Task: estimate the r2SCAN+rVV10 result for the reaction GaCl2* → GaCl* + Cl* (decomposition of an adsorbed fragment; the group's Cl moves to a surface Si atom that is three or more bonds from its site, and its Ga atom bonds to a surface Si atom that is two bonds from its site) at the two atoms of one dimer (Si-GaCl2 and Si-Cl) on otherwise clean Si(001)-2×1 (2.36 nm² cell) (remark: a state with two lone dangling bonds may have a lower, spin-polarized form; the reference surface isn't in its lowest form).
Answer: Cl–Si distance for the bond formed in the reaction, in the product 2.07 angstrom and Ga–Si distance for the bond formed in the reaction, in the product 2.48 angstrom